hcp Cd | r2SCAN | CIELAB lightness L* 93 | CIELAB a* -3 | color parameter b* -2 | chroma (C*_ab) 3
MoCu5 (space group P4/mmm, tetragonal) | r2SCAN | CIELAB lightness L* 83 | CIELAB a* 4 | color parameter b* 6 | chroma (C*_ab) 7
La2Ni2Cu3 (space group C2/m) | r2SCAN | CIELAB lightness L* 80 | CIELAB a* 1 | color parameter b* 4 | chroma (C*_ab) 4
PdAg2Zn3 (space group P4/mmm) | r2SCAN | CIELAB lightness L* 92 | CIELAB a* -2 | color parameter b* 33 | chroma (C*_ab) 33
Au4In2Ga (space group Cmcm, orthorhombic) | r2SCAN | CIELAB lightness L* 90 | CIELAB a* 0.00 | color parameter b* 2 | chroma (C*_ab) 2
Sr2BiPdO6 (space group P21/c, monoclinic) | r2SCAN | CIELAB lightness L* 62 | CIELAB a* -6 | color parameter b* -4 | chroma (C*_ab) 8
Ni3ZnGa2 (space group P4/mmm, tetragonal) | r2SCAN | CIELAB lightness L* 72 | CIELAB a* 3 | color parameter b* 7 | chroma (C*_ab) 8
Sr2Ir2Si2B (space group C2/m) | r2SCAN | CIELAB lightness L* 68 | CIELAB a* -3 | color parameter b* 3 | chroma (C*_ab) 4
PdAg4Sn (space group C2/m, monoclinic) | r2SCAN | CIELAB lightness L* 82 | CIELAB a* 7 | color parameter b* 4 | chroma (C*_ab) 8
Y3Pt2AgIn3 (space group P-62m) | r2SCAN | CIELAB lightness L* 78 | CIELAB a* -1 | color parameter b* 6 | chroma (C*_ab) 6
Ti3Ta4Nb4 (space group C2/m) | r2SCAN | CIELAB lightness L* 75 | CIELAB a* 6 | color parameter b* -1 | chroma (C*_ab) 6
La2PtP (space group R-3m, rhombohedral) | r2SCAN+rVV10 | CIELAB lightness L* 69 | CIELAB a* 1 | color parameter b* -12 | chroma (C*_ab) 12
Ba2HgBi2 (space group Cmc21) | r2SCAN+rVV10 | CIELAB lightness L* 74 | CIELAB a* -2 | color parameter b* 1 | chroma (C*_ab) 2
RhSn (space group P6/mmm) | r2SCAN | CIELAB lightness L* 80 | CIELAB a* 2 | color parameter b* 9 | chroma (C*_ab) 10
Sc4MgZn3 (space group P4/mmm) | r2SCAN | CIELAB lightness L* 78 | CIELAB a* 0.00 | color parameter b* 5 | chroma (C*_ab) 5
Pt6Zn5Ge (space group Immm, orthorhombic) | r2SCAN | CIELAB lightness L* 79 | CIELAB a* 3 | color parameter b* 10 | chroma (C*_ab) 10